DFT results

compound & case & method & remark & result \\
\hline
α-cristobalite SiO$_2$(101) slab with single (Q3) silanols at a coverage of 4.9 nm⁻² & Sn atom (in C6H20HfN3O3Sn; bonded to 3 O and N, and to 2 O of the surface) of the adsorbed product of the step Sn-O-H* + Hf(NMe2)4 → Sn-O-Hf(NMe2)3* + HNMe2 (earlier: SnCl4 binds at O-H and loses Cl as HCl, then H2O replaces the grafted group's Cl with OH, releasing HCl (three times)), coverage 0.61 per nm² & r2SCAN ΔSCF on r2SCAN+rVV10 geometries & not checked against measurements; the product may have lower forms & Sn 3d5/2 binding-energy shift excluding final-state relaxation, relative to Sn coordinated to 4 Cl in gaseous SnCl$_4$ -1.46 eV \\
amorphous Si3N4 with 4.3 NH2 and 4.3 NH per nm² & Sn atom (bonded to 4 N, and to N of the surface) of intact adsorbed Sn(NMe2)4, coverage 0.86 per nm² & r2SCAN ΔSCF on r2SCAN+rVV10 geometries & not checked against measurements; one small patch, and a learned potential made the glass; the surface is metastable, as it has a lower form; partly dissociated, with a bond stretched by over 18%; a bond of the surface opens & initial-state part of the Sn 3d5/2 shift (relative to Sn bonded to 4 N in gaseous Sn(NMe2)4) 0.52 eV \\